Crystal, Space group, Functional, Result
Ag5In2Ga4, C2/m, r²SCAN, volume 19 Å3/atom
Sc2Ir5AlB2, P4/mbm, r²SCAN, Sc 3d projected DOS at the Fermi level (states/eV per Sc atom) 0.065; Ir 5d projected DOS at the Fermi level (states/eV per Ir atom) 0.11; Al 3p projected DOS at the Fermi level (states/eV per Al atom) 0.012; B 2p projected DOS at the Fermi level (states/eV per B atom) 0.050
Zr3IrAl3Si2, P-62m, r²SCAN, calculated bandgap 0.0 eV
RbZnUTe3, P21/m, r2SCAN+rVV10, 4p-projected electron count per Rb site in the occupied bands 6.0; occupied Rb 4p band centre relative to the VBM -12.50 eV; 3d-projected electron count per Zn site in the occupied bands 10; occupied Zn 3d band centre relative to the VBM -8.40 eV; 6d-projected electron count per U site in the occupied bands 2.1; 5f-projected electron count per U site in the occupied bands 3.2